With RPBE + transition-state theory with a kT/h prefactor, we obtain for an unsaturated bond on a C atom bonded to three Si atoms, close to the interface of SiO2 on 4H-SiC(11-20) (0.8 Å into the 4H-SiC from interface 2, total charge 0, reaction: C• + H2 → C-H + H) (remark: one path at one site in one model; the same calculation in HSE06 missed its lab check) an order of magnitude, log10(k/s⁻¹), of the forward rate with zero-point vibrational energy correction at 125 °C of 2.6, an order of magnitude, log10(k/s⁻¹), of the forward rate with zero-point vibrational energy correction at 400 °C of 7.0, a log10 of the backward rate constant in s⁻¹, including ZPE correction, at 125 °C of 7.1 and a log10 of the backward rate constant in s⁻¹, including ZPE correction, at 400 °C of 9.7. With HSE06 + transition-state theory with a kT/h prefactor, we obtain for an O vacancy near the SiO2/Si(001) interface (model 2) (0.3 Å into the amorphous SiO2 from interface 1, total charge +1, reaction: among the atoms of Si-H-Si, a step that breaks Si-H and forms Si-Si and O-H) (remark: one path at one site in one model; a more direct path may be much lower; not checked against measurements) an order of magnitude, log10(k/s⁻¹), of the forward rate with zero-point vibrational energy correction at 125 °C of -17.8, an order of magnitude, log10(k/s⁻¹), of the forward rate with zero-point vibrational energy correction at 400 °C of -5.0, a log10 of the backward rate constant in s⁻¹, including ZPE correction, at 125 °C of -5.8 and a log10 of the backward rate constant in s⁻¹, including ZPE correction, at 400 °C of 2.1.